Computed values

Formula	Space group	Method	Remark	Result	lab value
ScMg₂Ni	No. 63	r2SCAN	-	magnetic moment 0.00 μB/atom	-
Ag₂MgSiSe₄	No. 7	Meep, on r2SCAN+rVV10 with the gap of HSE06	-	extinction ratio of the wire-grid polariser at a wavelength of 193 nm 35.8 dB; transmission of the wire grid at 193 nm 25 %	-
MnMoN₂	No. 57	Boltzmann equation in r2SCAN	without scattering by spins	ratio of κL in the most conductive direction to that in the least conductive at 300 K (Boltzmann transport, r²SCAN) 2.40; smallest eigenvalue of the κL tensor at 300 K (r2SCAN-BTE) 10.53 W m-1 K-1; r2SCAN direction-averaged lattice thermal conductivity κL at 300 K 20.2 W m-1 K-1	-
cuprite (Cu₂O)	-	HSE06	-	optical permittivity ε_opt 6.25; frequency of the lowest Γ-point optical mode 91 cm^-1; maximum phonon frequency ω_max at Γ (with NAC) 658 cm^-1; average frequency ω_avg of the polar lattice vibrations 286 cm^-1	electronic permittivity = 6.5 (cubic)
Nd₂Si₂O₇	No. 12	r2SCAN	-	density ρ 4.87 g/cm3; formation energy with respect to competing phases 46 meV per atom	Nd2Si2O7 (type A (tetragonal), P41): density = 5.38 g/cm³ (293 K, pyknometer)
AgV₂O₆	No. 2	r2SCAN+U	-	max. atomic moment 0.37 μ_B; net magnetization 0.00 T; energy change from FM to the most stable non-FM ordering -47 meV per magnetic atom	-
BaNiTeO₆	No. 149	r2SCAN+U	-	Γ_4ph/Γ_total of heat-carrying phonons at 300 K (r2SCAN+U, BTE) 5.4 %	-
GdCo2In	Pmma	r2SCAN	-	density ρ 8.79 g/cm3; formation energy with respect to competing phases 39 meV per atom; cohesive energy (E_coh) 4.24 eV per atom; electronic DOS g(EF) 0.60 per eV per atom	-